Calculated properties

[DFT (LDA)] 2H-WTe₂ (P6₃/mmc, #194), sodium dopant on a tungsten site (Na_W), site fraction 1/8 (remark: doubtful: it includes the strain energy of another functional's geometry): substitution energy = 1.82 eV
[DFT (r2SCAN)] Sr6PtBi2 (P-62m), (10-10) surface, 22.9 Å film: surface energy = 0.43 J/m2
[hybrid DFT (HSE06)] Co₂Fe₈Si (C2/m, #12), (100) face, 6.9 Å thick film: density of states within about 0.2 eV of the Fermi level = 0.308 states/eV per atom, spin polarisation near the Fermi level = -35.14 %, largest spin moment on one atom = 3.214 μB
[DFT (r2SCAN)] TiAg₄Te₄ (I-42m, #121), hafnium dopant on a titanium site (Hf_Ti), site fraction 1/4: lattice constant a = 6.464 Å, lattice constant c = 12.77 Å, mean distance from the doped site to its 4 nearest neighbours = 2.767 Å, change in volume per atom = 0.812 %
[hybrid DFT (HSE06)] CuLaCaTe₃ (P2₁/m, #11), (010) face, 4.3 Å thick film: theoretical smallest direct gap = 2.616 eV
[r²SCAN+D3(BJ)] YFBr₂ (P6₃/mmc, #194), freestanding sheet, 2L: ionization energy = 7.84 eV
[r²SCAN+D4] SbAsTe₃ (C2/m, #12): theoretical band gap = 0.22 eV
[hybrid DFT (HSE06)] AlGa₄In₃N₈ (Pm, #6), neutral antisite aluminum on the gallium sublattice (Al_Ga) (site 2 of 4), calculated in a cell of 32 atoms: theoretical widest gap near the Fermi level = 1.988 eV, theoretical gap between filled and empty levels = 1.988 eV
[DFT (LDA)] Cu₂Rh₄Ir (Imm2, #44): density of states within about 0.4 eV of the Fermi level = 1.219 states/eV per atom
[hybrid DFT (HSE06)] Al₄Co₂CuRu (I4/mmm, #139), neutral antisite copper on the ruthenium sublattice (Cu_Ru), calculated in a cell of 32 atoms: density of states within about 0.4 eV of the Fermi level = 0.179 states/eV per atom
[SCAN+rVV10] AuAgN₂O₆ (P2, #3) (remark: doubtful: it relaxed to a cell whose proportions differ from the given one's by over 8%): mean electron effective mass = 2.62 m_e
[DFT (PBEsol)] Al₃NiPtRh (P4mm, #99), (110) face, 4.1 Å thick film: theoretical band gap = 0.00 eV